Simulation summary

We ran B3LYP on MgPbHg2Te4 (I-42m) (on the lattice of MgCdHg2Te4) and found that its theoretical band gap is 1.1 eV.

We ran DFT (LDA) on VSiC2 (P3m1) (-0.5% uniaxial strain along [11-20]) and found that its theoretical band gap is 0.0 eV.

We ran DFT-r2SCAN on ordered Ba2Ir2GaSi0.5Ge0.5 (I4mm, no. 107) (at the lattice parameters of Ca4Ir4Ga2SiGe) and found that its theoretical band gap is 0.0 eV.

We ran DFT-r2SCAN on Zr4O2SbS (P-6m2, no. 187) (under +1.5% shear between [0001] and [1-100]) and found that its theoretical band gap is 0.0 eV.

When ordered Zr3Co2Si1.5Ge1.5 (Amm2, no. 38) is calculated with DFT-HSE06, the theoretical band gap is 0.0 eV.

When Ru2MoNb3 (P4/mmm, no. 123) (-1% (001) biaxial strain) is calculated with BEEF-vdW, the theoretical band gap is 0.0 eV.

We ran DFT (LDA) on Ti6Ge2Pt (P-62m, no. 189) (at the lattice parameters of Ti6Ge2Si) and found that its theoretical band gap is 0.0 eV.

We ran HSE06+D3(BJ) on arsenic monoselenide (F-43m, no. 216) (under 4.5 GPa pressure) and found that its theoretical band gap is 0.0 eV. Experiment gives AsSe (amorphous) at ambient pressure an optical gap of 1.55 eV (298 K, glass; edge at 15% transmission, 0.178 cm thick (absorption about 8 cm-1), optical transmission).